formula, symmetry, system, functional, density of states within about 0.4 eV of the Fermi level [states/eV per atom]
rhombohedral Ta2Co3NiSi6, R3m, at p = 12 GPa, DFT (r2SCAN), 0.320